According to HSEsol, CaSiP2 [I-42d] has a net magnetization of 0.0 μB per atom.

According to r2SCAN+U, Cr₂Ti₂O₇ [Pc, monoclinic] has a net magnetization of 0.1 μB per atom.

At the r2SCAN level, ordered LaW₀.₅Mo₀.₅SbO₆ [P2₁, monoclinic] shows a net magnetization of 0.0 μB per atom.

According to r2SCANh, In15IrMo8O48 [Fmm2] has a net magnetization of 0.0 μB per atom.

At the r2SCAN level, InTi₆O₄N₄ [P2₁/m, monoclinic] shows a net magnetization of 0.0 μB per atom.

At the r2SCAN level, UZr₂C₃ [Immm, orthorhombic] shows a net magnetization of 0.0 μB per atom.

At the r2SCAN level, NaTcO₃ [Pn-3, cubic] shows a net magnetization of 0.0 μB per atom.

According to PBEsol, Sc₇Hg₂B₁₂ [P-3m1, trigonal] has a net magnetization of 0.0 μB per atom.

According to r2SCAN+rVV10, BaCdSiTe₄ [Ama2, orthorhombic] has a net magnetization of 0.0 μB per atom.

According to r2SCAN, AcZrO2N [Pna21] has a net magnetization of 0.0 μB per atom.

According to r2SCAN, KVF₆ [R-3, rhombohedral] has a net magnetization of 0.0 μB per atom.

According to r2SCAN+rVV10, VTe₃ [Cmcm, orthorhombic] has a net magnetization of 0.0 μB per atom.

At the r2SCAN level, CsGaTiO₄ [Pna2₁, orthorhombic] shows a net magnetization of 0.0 μB per atom.

At the optB86b-vdW level, TaS2 [P63mc] shows a net magnetization of 0.0 μB per atom.

At the SCAN level, CaBi2Mn3O11 [Pn-3] (remark: the magnetic order is undecided) shows a net magnetization of 0.4 μB per atom.

According to r2SCAN, RaHfSe₃ [Pnma, orthorhombic] has a net magnetization of 0.0 μB per atom.

At the r2SCAN level, Fe₂ReSi [I4/mmm, tetragonal] shows a net magnetization of 0.0 μB per atom.

According to r2SCAN, Sr4Zr2GeSiO12 [R-3] has a net magnetization of 0.0 μB per atom.

According to r2SCAN, BaYSc₄Te₈ [P2/m, monoclinic] has a net magnetization of 0.0 μB per atom.

At the r2SCAN+rVV10 level, Ba₆PdBi₂ [P-62m, hexagonal] (remark: the magnetic order is undecided) shows a net magnetization of 0.1 μB per atom.

According to r2SCAN+rVV10, HfSnS₄ [P2/m, monoclinic] has a net magnetization of 0.0 μB per atom.

At the r2SCAN level, BaZn2(AsO4)2 [P21/c] shows a net magnetization of 0.0 μB per atom.

According to r2SCAN, Ti₁₃Rh₄Pt₁₅N₆ [Pm-3m, cubic] (remark: the magnetic order is undecided) has a net magnetization of 0.0 μB per atom.

At the r2SCAN level, Zn₂SnGe₂O₈ [C2/c, monoclinic] shows a net magnetization of 0.0 μB per atom.